Calculated properties

harmonic transition-state theory on optB88-vdW//rev-vdW-DF2 predicts that breakdown of C₂H₅ already adsorbed on molybdenum (111) into CH₃* and CH₂* (remark: the same calculation in rev-vdW-DF2 missed its lab check on barriers) has a log10 of the forward rate constant in s⁻¹ at 200 °C of 2.3, a log10 of the forward rate constant in s⁻¹ at 300 °C of 4.2, a log10 of the forward rate constant in s⁻¹ at 400 °C of 5.6 and a log10 of the reverse rate constant in s⁻¹ at 300 °C, per site at unit coverages of 2.4. harmonic transition-state theory on optB88-vdW//rev-vdW-DF2 predicts that WO₂F_ads → WOF_ads + O_ads on silicon-terminated tetragonal WSi₂(112) (remark: the same calculation in rev-vdW-DF2 missed its lab check on barriers; the saddle has no imaginary mode on a rigid slab; the surface itself rearranges; the barrier may be too low, as DFT didn't follow the whole path) has a log10 of the forward rate constant in s⁻¹ at 200 °C of 1.3, a log10 of the forward rate constant in s⁻¹ at 300 °C of 3.3 and a log10 of the forward rate constant in s⁻¹ at 400 °C of 4.7. harmonic transition-state theory on r2SCAN+rVV10//rev-vdW-DF2 predicts that SiH₂OC(CH₃)(CHC(CH₃)(O))(ads) → SiHOC(CH₃)(CHC(CH₃)(O))(ads) + H(ads) on Ni(111) (remark: the same calculation in rev-vdW-DF2 missed its lab check on barriers) has a log10 of the forward rate constant in s⁻¹ at 200 °C of 13.0, a log10 of the forward rate constant in s⁻¹ at 300 °C of 13.1, a log10 of the forward rate constant in s⁻¹ at 400 °C of 13.1 and a log10 of the reverse rate constant in s⁻¹ at 300 °C, per site at unit coverages of 9.7. harmonic transition-state theory on r2SCAN+rVV10//rev-vdW-DF2 predicts that the reaction MoBr2* → MoBr* + Br* on Si-terminated tetragonal MoSi2(112) precovered with 12.1 O per nm² (1.24 nm² cell) (remark: the same calculation in rev-vdW-DF2 missed its lab check on clean surfaces' barriers; the surface itself rearranges; a bond is so stretched that an adsorbate may be little more than its pieces; the layer has a lower arrangement that the search missed; the saddle has no imaginary mode on a rigid slab; may include a further rebuilding of the surface) has a log10 of the forward rate constant in s⁻¹ at 200 °C of 3.7, a log10 of the forward rate constant in s⁻¹ at 300 °C of 5.2 and a log10 of the forward rate constant in s⁻¹ at 400 °C of 6.3. harmonic transition-state theory on rev-vdW-DF2 predicts that the reaction CH3N(CH3)CH2C(CH3)O* → CH3N(CH3)CH2C(CH2)O* + H* on Cu(111) (remark: this method missed its lab check on barriers) has a log10 of the forward rate constant in s⁻¹ at 200 °C of 3.9, a log10 of the forward rate constant in s⁻¹ at 300 °C of 5.3, a log10 of the forward rate constant in s⁻¹ at 400 °C of 6.3, a log10 of the reverse rate constant in s⁻¹ at 300 °C, per site at unit coverages of 7.5 and a base-10 logarithm of the reactive sticking coefficient at 300 °C of -5.6. harmonic transition-state theory on rev-vdW-DF2 predicts that CH₃C(O)N(ads) → CH₃CO(ads) + N(ads) on the Co(0001) surface (remark: this method missed its lab check on barriers) has a log10 of the forward rate constant in s⁻¹ at 200 °C of 4.4, a log10 of the forward rate constant in s⁻¹ at 300 °C of 5.7, a log10 of the forward rate constant in s⁻¹ at 400 °C of 6.7 and a log10 of the reverse rate constant in s⁻¹ at 300 °C, per site at unit coverages of 7.1. harmonic transition-state theory on optB88-vdW//rev-vdW-DF2 gives the reaction Al(CH3CH(CH2)CH3)3* → Al(CH3CH(CH2)CH3)2* + CH3CH(CH2)CH3* on Al/Ni-terminated NiAl(110) precovered with 12.2 Al per nm² (cell cross-section 1.64 nm^2) (remark: the same calculation in rev-vdW-DF2 missed its lab check on clean surfaces' barriers; may be too fast, as any rise to the separated fragments isn't counted) a log10 of the forward rate constant in s⁻¹ at 200 °C of 12.6, a log10 of the forward rate constant in s⁻¹ at 300 °C of 12.6, a log10 of the forward rate constant in s⁻¹ at 400 °C of 12.7 and a base-10 logarithm of the reactive sticking coefficient at 300 °C of 0.0. harmonic transition-state theory on optB88-vdW//rev-vdW-DF2 predicts that the reaction CH2CHCHC* + O* → CHCHCHC* + OH* on Ru(10-11) (remark: the same calculation in rev-vdW-DF2 missed its lab check on barriers; a lower path, on which other bonds change too, may exist) has a log10(k_f/s⁻¹) at 200 °C, per site at unit coverages of -2.7, a log10(k_f/s⁻¹) at 300 °C, per site at unit coverages of 0.1, a log10(k_f/s⁻¹) at 400 °C, per site at unit coverages of 2.0 and a log10 of the reverse rate constant in s⁻¹ at 300 °C, per site at unit coverages of 1.4.